Computed values

r2SCAN run on Sc4CoZnGa2 (R-3m) finished: near-Fermi-level density of states (DOS, window half-width ≈ 0.4 eV) = 0.449 states/eV per atom, degree of spin polarisation around E_F = 1.22 %, maximum spin magnetic moment on a single atom = 1.676 μ_B
optPBE-vdW run on Ta5W6Mo (Immm) finished: near-Fermi-level density of states (DOS, window half-width ≈ 0.4 eV) = 0.601 states/eV per atom
PBEsol run on IrCuAl6 (P4/mmm), neutral Al antisite on the Ir site, calculated in a cell of 32 atoms finished: near-Fermi-level density of states (DOS, window half-width ≈ 0.4 eV) = 0.370 states/eV per atom
HSE06 run on CaPd2NiGa4 (R-3m), Cu substituting for Pd, 1 in 8 finished: near-Fermi-level density of states (DOS, window half-width ≈ 0.4 eV) = 0.305 states/eV per atom
r2SCAN run on WMoSn (I4/mmm) finished: near-Fermi-level density of states (DOS, window half-width ≈ 0.4 eV) = 0.355 states/eV per atom
rev-vdW-DF2 run on Pd3Te8 (R-3), neutral Pd vacancy, 33-atom cell finished: near-Fermi-level density of states (DOS, window half-width ≈ 0.4 eV) = 0.517 states/eV per atom
PBEsol run on D019 MoCo3 (P63/mmc), Re-on-Mo substitution, site fraction 1/6 finished: near-Fermi-level density of states (DOS, window half-width ≈ 0.4 eV) = 0.941 states/eV per atom, degree of spin polarisation around E_F = 0.05 %, cell spin magnetic moment = 4.535 μ_B, maximum spin magnetic moment on a single atom = 0.313 μ_B
PBEsol run on La3Zn8In3 (C2/m), Ga substituting for In (8-fold site), 1 in 6 finished: near-Fermi-level density of states (DOS, window half-width ≈ 0.4 eV) = 0.530 states/eV per atom
r²SCAN+SOC run on PtAg3 (Pm-3m), Cu substituting for Ag, 1 in 24 finished: near-Fermi-level density of states (DOS, window half-width ≈ 0.4 eV) = 0.341 states/eV per atom
PBEsol run on ordered Hf0.5Zr1.5S3 (C2/m), Se-on-S substitution (site 2 of 2), site fraction 1/18 (remark: doubtful: the cells may differ in a second way, such as a distortion that only some of them made, so their differences needn't come from the stated change) finished: near-Fermi-level density of states (DOS, window half-width ≈ 0.4 eV) = 0.352 states/eV per atom
PBEsol run on Hf3NbAl2C2 (P3m1), Ge-on-Al substitution (next to 6 Al, 3 Hf and 3 Nb), site fraction 1/8 finished: near-Fermi-level density of states (DOS, window half-width ≈ 0.4 eV) = 0.323 states/eV per atom
optB86b-vdW run on 6R-TaSe2 (R3m) finished: near-Fermi-level density of states (DOS, window half-width ≈ 0.4 eV) = 0.558 states/eV per atom
AM05 run on ZrPdAl5 (P4/mmm) finished: near-Fermi-level density of states (DOS, window half-width ≈ 0.4 eV) = 0.399 states/eV per atom
r2SCAN run on Ca2PdAu3In2 (P3m1), Ba-on-Ca substitution (14-fold site), site fraction 1/8 finished: near-Fermi-level density of states (DOS, window half-width ≈ 0.4 eV) = 0.412 states/eV per atom
LDA run on V8Ga2C3N3 (P-3m1) finished: near-Fermi-level density of states (DOS, window half-width ≈ 0.4 eV) = 0.622 states/eV per atom
r²SCAN+rVV10 run on BaAu2GaSi (Cmme), Ag-on-Au substitution (4-fold site), site fraction 1/12 finished: near-Fermi-level density of states (DOS, window half-width ≈ 0.4 eV) = 0.461 states/eV per atom
r2SCAN run on PdGa5 (I4/mcm) (remark: doubtful) finished: near-Fermi-level density of states (DOS, window half-width ≈ 0.4 eV) = 0.217 states/eV per atom
r2SCAN run on PdPt3Ni6 (Pm) finished: near-Fermi-level density of states (DOS, window half-width ≈ 0.4 eV) = 0.879 states/eV per atom, degree of spin polarisation around E_F = -57.49 %, maximum spin magnetic moment on a single atom = 0.994 μ_B, formation energy referenced to the Pm phases of Pt2Ni3 and Pd2Ni3 = -15.27 meV per atom
r2SCAN run on Y3Cu8Ga (Cm), Zn-on-Cu substitution (site 2 of 4), site fraction 1/24 finished: near-Fermi-level density of states (DOS, window half-width ≈ 0.4 eV) = 0.497 states/eV per atom
r2SCAN run on Hf2Ta2V3C7 (R3m), N-on-C substitution (site 5 of 7), 4.76% N doping finished: near-Fermi-level density of states (DOS, window half-width ≈ 0.4 eV) = 0.333 states/eV per atom
rev-vdW-DF2 run on WPt4Cu3 (C2/m), neutral Cu antisite on the Pt site, calculated in a cell of 32 atoms finished: near-Fermi-level density of states (DOS, window half-width ≈ 0.4 eV) = 0.552 states/eV per atom
r²SCAN+rVV10 run on PtNi2Ag3O6 (C2/m), neutral Ag vacancy (site 1 of 2), 36-atom cell finished: near-Fermi-level density of states (DOS, window half-width ≈ 0.4 eV) = 0.205 states/eV per atom, degree of spin polarisation around E_F = 85.30 %, cell spin magnetic moment = 8 μ_B, maximum spin magnetic moment on a single atom = 1.593 μ_B
SCAN+rVV10 run on TiCu2 (Cmcm), (010) slab, 11.3 Å thick film finished: near-Fermi-level density of states (DOS, window half-width ≈ 0.4 eV) = 0.592 states/eV per atom
r2SCAN run on K4Hf3TiS8 (R-3m) finished: near-Fermi-level density of states (DOS, window half-width ≈ 0.4 eV) = 0.472 states/eV per atom, formation energy referenced to the R-3m phases of KHfS2 and KTiS2 = -10.37 meV per atom
r²SCAN+SOC run on Sc2InSe (R-3m), Ge substituting for In, 1 in 7 finished: near-Fermi-level density of states (DOS, window half-width ≈ 0.4 eV) = 0.434 states/eV per atom
HSE06 run on In2CuMnS4 (I-42m) finished: near-Fermi-level density of states (DOS, window half-width ≈ 0.4 eV) = 0.303 states/eV per atom, degree of spin polarisation around E_F = -37.82 %, maximum spin magnetic moment on a single atom = 4.382 μ_B
r2SCAN run on Ba2Ir3AgSn4 (C222) finished: near-Fermi-level density of states (DOS, window half-width ≈ 0.4 eV) = 0.654 states/eV per atom
HSE06 run on Nb3Te (Pm-3n), Li-on-Nb substitution, site fraction 1/24 finished: near-Fermi-level density of states (DOS, window half-width ≈ 0.4 eV) = 0.429 states/eV per atom
BEEF-vdW run on Fe13Ge3 (Pm-3m), W substituting for Fe (site 2 of 4), 1 in 26 finished: near-Fermi-level density of states (DOS, window half-width ≈ 0.4 eV) = 0.862 states/eV per atom, degree of spin polarisation around E_F = -28.53 %, cell spin magnetic moment = 51.39 μ_B, maximum spin magnetic moment on a single atom = 2.631 μ_B
HSE03 run on Ta4B3Sn (P63/mmc) finished: near-Fermi-level density of states (DOS, window half-width ≈ 0.4 eV) = 0.214 states/eV per atom
HSE06 run on Ti3Ir2Si3 (Cmcm), neutral Ti antisite on the Si site (next to 2 Ir and 7 Ti), calculated in a cell of 48 atoms finished: near-Fermi-level density of states (DOS, window half-width ≈ 0.4 eV) = 0.442 states/eV per atom
r2SCAN run on Ag3O (P-31m) finished: near-Fermi-level density of states (DOS, window half-width ≈ 0.4 eV) = 0.165 states/eV per atom